Simulation summary

crystal  symmetry  theory  net spin moment [μB/atom]
S<sub>4</sub>SrTa<sub>2</sub>  Imm2, orthorhombic  DFT-r2SCAN  0.00